- GaAlAsSb (P3m1, No. 156): PBE bulk modulus 52 GPa
- 3R-MoS2 (R3m, No. 160): PBE+D3(BJ) frequency of the lowest Γ-point optical mode (negative values denote imaginary frequencies) 286.1 cm-1
- Al2NbC3 (Immm, No. 71): PET-OMAD-S (machine-learned potential) VRH shear modulus G 115.9 GPa, VRH Young's modulus 295.5 GPa, ν (Hill average) 0.275, longitudinal wave speed cL in a polycrystal 8.648 km s⁻¹, aggregate shear-wave velocity VS 4.817 km s⁻¹, Debye temperature ΘD from the average sound velocity 737.9 K
- PbAl (R-3m, No. 166): PET-OMat-S (machine-learned potential) cell volume per atom 25.8 Å3/atom
- WS2 (P6_3/mmc, No. 194), +4.5% axial strain in the [1-100] direction: r2SCAN+rVV10 theoretical direct band gap 1.647 eV; vs experiment: unstrained WS2 (P63/mmc): smallest direct gap = 2.0 eV (300 K, A exciton transition energy, exciton binding not added)
- In2GaAlSe6 (Cm): MACE-MPA-0 (machine-learned potential) (remark: without LO-TO splitting) highest Γ-point phonon frequency 250 cm-1
- NiAs-type CuSn: PBEsol E_f -0.07 eV/atom
- GeSb2S4, two-dimensional crystal, ε_biax = -0.5% in plane: LDA (remark: doubtful) EA 6.10 eV
- LiCuBr2 (P-4m2, No. 115), -1.5% (001) biaxial strain: PBE+D3 (remark: doubtful: it relaxed to a cell whose proportions differ from the given one's by over 8%) cell volume per atom 22.0 Å3/atom
- SnGeSi (P-3m1), -2.25% uniaxial strain along [11-20], other dimensions held: GFN1-xTB (tight binding) strain energy 4.311 meV atom⁻¹, σ_uniaxial (tensile > 0) -2.348 GPa
- ZrHfSiGe (Pmmm, No. 47): PW91 DOS near EF (about ±0.2 eV) 0.415 states/eV per atom, mean magnitude of the group velocity on the Fermi surface 4.217 10⁵ m/s
- Hf3S4Se2, two-dimensional crystal, ε_biax = +1.5% in plane: PBE ionization potential 6.06 eV
- Al2CS (R3m, No. 160), (0001) plane strained biaxially by -3.6%, remaining dimensions unchanged: PBE+D3 average electron effective mass 0.32 mₑ
- Hf3CrN4 (C2/m, No. 12), keeping the Ti3CrN4 lattice: PBEsol DOS near EF (about ±0.2 eV) 0.248 states/eV per atom, spin polarization near the Fermi level -48.99 %, maximum spin magnetic moment on a single atom 0.802 μ_B
- double perovskite LiLa2RuO6, -1.5% (010) biaxial strain: PBE+rVV10L net magnetic moment μ 0.30 μB per atom
- In2AlNAs2 (I-4m2, No. 119): PET-MAD-S 1.6 (machine-learned potential) cell volume per atom 21.8 Å3/atom